crystal & space group & system & theory & remark & ²⁷Al isotropic hyperfine coupling constant [MHz] & ²⁷Al anisotropic hyperfine constant b (A∥ = a + 2b) [MHz] \\
\hline
wurtzite AlN & P6$_3$mc & defect pair of Ge at the Al position and an Al vacancy defect, charge 0, spin 1, about C1 symmetry, nucleus: Al with 4 N at 1.87 to 1.89 Å, 1.87 Å from the atom with the most spin, the lower in isotropic coupling's size of 2 such & DD-PBE0 on HSE06 geometries & the isotropic part lacks core polarization & -13.6 & 0.64 \\
sapphire (Al$_2$O$_3$) & - & defect pair of N at the O position and Y at the Al position, charge 0, spin 1/2, about C1 symmetry, nucleus: Al with 5 O at 1.86 to 2.00 Å and 1 N at 1.88 Å, 1.88 Å from the atom with the most spin & DD-PBE0 on HSE06 geometries & the isotropic part lacks core polarization & -30.6 & 0.65 \\